{"compound": "ScZr2C3", "space_group": "I4/mmm", "method": "PET-OMAD-S (machine-learned potential)", "second-order elastic constant C44 [GPa]": 96.30}
{"compound": "K5Sr2P3", "space_group": "I4/mmm", "method": "MACE-MPA-0+D3(BJ) (machine-learned potential)", "second-order elastic constant C44 [GPa]": 15.14, "highest zone-center phonon frequency of the computed cell [cm-1]": 219.9, "Poisson's ratio νH in the Hill approximation": 0.249, "isotropic aggregate VP [km/s]": 4.270, "polycrystalline shear wave velocity [km/s]": 2.469, "θD from the mean sound velocity [K]": 259.1}
{"compound": "NiCu2Al4", "space_group": "R3m", "method": "MACE-MPA-0 (machine-learned potential)", "second-order elastic constant C44 [GPa]": 39.19}
{"compound": "IrCuAl4", "space_group": "I422", "method": "PET-MAD-S 1.6 (machine-learned potential)", "second-order elastic constant C44 [GPa]": 21.63}